[r2SCAN meta-GGA] wurtzite beryllia (P63mc), Bi_Be defect: on-site magnetic moment of Bi in the -4 charge state, integrated over the PAW sphere = 0.46 Bohr magnetons